Formula  Case  Functional  Remark  log k (base 10, k in s⁻¹) for the surface reaction from the adsorbed state at 250 °C
Cu2O(100) with 5.6×10¹⁴ cm⁻² bridging OH (copper native oxide model)  reaction [C2H5O]* + Ru(EtCp)2 → EtCp* + [C2H5O]Ru(EtCp) (Ru(EtCp)2 = bis(ethylcyclopentadienyl)ruthenium) at a full inhibitor layer of ethanol (bound by EtOH + OH* → C2H5O* + H2O; 5.6 per nm²), less one molecule per cell,, 1.43 nm² slab cell, gas phase at 10 Pa  transition-state theory on optB88-vdW//r2SCAN+rVV10  not checked against measurements; from a constrained structure, not a true saddle; with estimated vibrations  -31.3